Simulation summary

the gas-phase dissociative electron attachment e⁻ + BMe2(NSi2H6) → BMe2⁻ + NSi2H6 by ωB97M-V//ωB97X-D3(BJ) (remark: not checked against measurements) -> minimum energy thermochemically required for the reaction at 0 K 5.76 eV